Simulation summary

Compound	Space group	Case	Theory	Remark	Result
HCOOH* dissociation to COOH* + H* on F/Mo(321) with 10.8 F atoms/nm²	-	lateral cell area: 1.11 nm²	rev-vdW-DF2	-	transition-state C–H bond length for the bond being broken 1.34 Å; abs(ν_imag) at the TS, rigid slab 124 cm⁻¹; q_ads(TS), net Bader charge -0.57 e; ZPE correction to the forward barrier -0.14 eV
borophosphosilicate glass with three B and two P to 14 Si (modelled as Si28B6P4O75)	-	reaction P=O + H2 → P(H)-OH of one molecule with one P=O bond, at one 1.45 Å bond picked for a low product, with the attacked P bonded to 4 O, and the double bond's O to 1 P	r²SCAN+rVV10	this method missed its lab check on reaction energies; the glass is a bond-switching model	energy of reaction from the separated gas molecule and glass, negative when energetically favored 0.29 eV
O vacancy with 2 N in place of 2 O beside it near the interface of amorphous HfO2 on amorphous In3GaZn2O8	-	distance from interface 1 into the amorphous In3GaZn2O8: 0.5 Å	TASK	one site in one model; one charge is only metastable; the glass itself may hold the carrier; involves a charge at which two N have bonded as N2 or its anion; the defect moves or rebonds away from this site; a nearby site is lower; a lower state of another sort isn't counted; the same calculation in HSE06 missed its lab check	(+5/+4) charge transition level above the VBM of amorphous In3GaZn2O8 2.88 eV
wurtzite AlN	#186	O-C pair (ON–CN), charge -1, spin 1/2, about Cs symmetry, nucleus: N with 4 Al at 1.86 to 1.91 Å, 1.9 Å from the atom with the most spin, mean of 2 alike	r²SCAN on HSE06 geometries	this charge is never the stable one; in a test radical the isotropic part was over 25% off the all-electron value	isotropic part of the nitrogen-14 hyperfine tensor 29.6 MHz; dipolar hyperfine coupling T of ¹⁴N (A∥ = A_iso + 2T) 1.85 MHz
amorphous InGaZnO_x (In/Ga/Zn molar ratio 2/3/1)	-	H atom (of a hydroxyl; nearest O at 0.971 and 2.44 Å; its O has Ga at 1.89 Å (which has 4 O), Ga at 2.11 Å (5 O)) at interstitial H (charge +1; as a hydroxyl; nearest metals Ga at 2.4 Å, Ga at 2.5 Å, Ga at 3.2 Å, Ga at 3.2 Å and In at 3.5 Å)	HSE06 on r²SCAN geometries	such values missed their lab check, which had only other elements; a learned potential made the glass; includes a lasting rearrangement of the glass	²H quadrupolar coupling constant (C_Q) 0.285 MHz; quadrupolar asymmetry 0.04
Sb_Se in free-standing monolayer GaSe	-	-	HSE06	not checked against measurements	formation energy in the 0 charge state from solid Sb and solid Se 2.38 eV
zinc-blende AlAs	F-43m	Al on As's site, net spin 0 μB at charge +4 and 1 μB at charge +3	r²SCAN	one charge is never the lowest (negative U); one charge would lose its carrier to a band	ΔQ (+4/+3) 3.35 amu^½ Å; maximum ionic displacement between the +4 and +3 charge states 0.46 Å
a-InGaZnO4 surface at a coverage of 6.9 OH/nm²	-	band of the antisymmetric Al-C stretch of CH3 bonded to Al (mixed with the skeletal bend at Al bonded to two C and two O; one mode per cell) at the reacting site before the step O-H* + O-AlMe2* → (O)2AlMe* + CH4 (earlier: AlMe3 monomer binds at O-H and loses Me as CH4), A_cell = 1.2 nm²	GGA-PBEsol	one small patch, and a learned potential made the glass	avg. bond length (stretching bonds) 1.972 Å
amorphous InGaZnO_x (In/Ga/Zn molar ratio 5/1/6)	-	O atom (bonded to 2 In and 1 Ga; 3.65 Å from the defect) at interstitial H (charge -1; as a hydroxyl; nearest metals Ga at 2.4 Å, In at 2.5 Å, Ga at 2.5 Å, Zn at 2.6 Å and Zn at 2.6 Å)	r²SCAN	such values missed their lab check; a learned potential made the glass; it may ionize in a larger cell; metals trap two of the electrons, and in HSE06 such forms are almost never as stable as charge +1; includes a lasting rearrangement of the glass	oxygen-17 quadrupolar coupling C_Q -5.21 MHz; quadrupolar asymmetry 0.72
unsupported (111) nanosheet comprising 6 cationic layers of orthorhombic Pca21-HfO2	-	polar axis c, with 1 × (OH⁻ added on the positive face and H⁺ added on the negative face), doped with 2 N for O and 1 O vacancy per 45 Å² cell, dopants in the outermost cation layer at the polarization's negative face	r²SCAN+rVV10	not checked against measurements; includes a lasting rearrangement of the host; sensitive to the arrangement of H	change in vacuum-level discontinuity on dopant incorporation (surface with positive polarization charge minus surface with negative polarization charge) -0.33 eV
HgI2 sublimation as Hg2I4 vapor (2 formula units per gas molecule)	-	layered I41/amd phase, primitive cell with Z = 8	PBE0-D4//rev-vdW-DF2	the same calculation in rev-vdW-DF2 missed its lab check on differences between like compounds	magnitude of the static lattice energy (vibrations neglected) 166.1 kJ/mol; enthalpy change on sublimation at 298 K 161.0 kJ/mol
perovskite (BaZrO3)_8 cell with In occupying 1 and Nb occupying 1 of the Zr positions	-	space group P-1, lowest-energy configuration sampled, fully relaxed at zero pressure	LDA	not checked against measurements; its symmetry isn't settled	computed electronic band gap 2.46 eV